Calculated properties

Compound  Space group  Case  Theory  Remark  Workfunction [eV]
monoclinic Sb3Te2Se2(001) slab  #12  thickness t = 14.3 Å  optB88-vdW  doubtful  4.2
Mg2LaAu4Zn  R-3m  (11-20) surface, 6.8 Å film  DFT-PBEsol  -  4.0
NbRuCu  I4mm  (110) surface, 6.8 Å film  DFT-r2SCAN  -  4.6
monoclinic Ni3Pt(010) slab  #12  thickness t = 6.5 Å  DFT-PBEsol  -  4.8
fluorite-type In2Au(311) slab  -  thickness t = 5.9 Å  MGGAC  -  4.3
monoclinic PdIrSi2(110) slab  #11  thickness t = 8.8 Å  DFT-HSE06  -  4.8
GaPt2Sc2  -  (100)-oriented film, about 8 Å thick, orientation given in the ordered crystal's axes, with indium in place of the outermost gallium  DFT-HSE06  -  4.3
VMo4Ge3  I4/mcm  (101) surface, 4.3 Å film  DFT-PBEsol  -  4.5
tetragonal Ru2LaP2(101) slab  #139  thickness t = 3.8 Å  vdW-DF-cx  -  4.3
monoclinic BiScS2(010) slab  #15  thickness t = 9.1 Å  DFT-r2SCAN  -  4.4
cubic InRh2Mg(110) slab  #225  thickness t = 4.4 Å  vdW-DF3-opt1  -  4.5
tetragonal GaIr2CaSi(100) slab  #129  thickness t = 6.2 Å  SCAN+rVV10  -  4.4
Pt4Pd3  Immm  (100) surface, 4.1 Å film  BEEF-vdW  -  5.3
Cu2CeLiP2  -  (11-20)-oriented film, thickness ~8 Å, Lu replacing the outermost Ce atoms  DFT-PBEsol  -  3.8
orthorhombic Pd2Co(110) slab  #71  thickness t = 10.9 Å  AM05  -  4.9
monoclinic Ag5Au7(010) slab  #12  thickness t = 4.3 Å  DFT (LDA)  -  5.1
Ti5TaCo6  Cmmm  (010) surface, 18.8 Å film  DFT-PBEsol  -  4.2
orthorhombic BiInMg2(100) slab  #59  thickness t = 13.3 Å  rev-vdW-DF2  doubtful: the cells may differ in a second way, such as a distortion that only some of them made, so their differences needn't come from the stated change  4.0
BaRh2B2  I4/mmm  (101) surface, 7.3 Å film  HISS+SOC  -  3.8
tetragonal Zn2ScBa(110) slab  #123  thickness t = 5.0 Å  optB88-vdW  -  1.8
tetragonal PtCuCaGe2(100) slab  #119  thickness t = 6.3 Å  DFT-PBEsol  -  4.0
orthorhombic SnZrHf(010) slab  #62  thickness t = 9.6 Å  DFT-HSE06  -  4.2
NaCl-type neptunium arsenide(001) slab  -  thickness t = 14.3 Å  DFT (LDA)  -  3.9
monoclinic AuRh2Mg8(001) slab  #12  thickness t = 12.4 Å  DFT-HSE06  -  3.0